Experimentally, NaBr (Fm-3m) has a static permittivity of 6.4 (table mostly at 300 K). r2SCAN+rVV10 predicts that rock salt NaBr has an ε_s of 5.7.

As measured, Ga2CaO4 (phase not stated) has a static permittivity of 10.6 (ceramic, at microwave frequency, sintered at 1275 C). B3LYP gives Ga2CaO4 (space group Pna2_1, No. 33) an ε_s of 10.8.

r2SCAN+D4, with HSE06's ε∞ gives orthorhombic FeGdO3 an ε_s of 30.1.

In the lab, Na2SO4 (Fddd) shows a static permittivity of 7.9 (298 K). HSE06 predicts that thenardite (Na2SO4) (space group Fddd) has an ε_s of 5.8.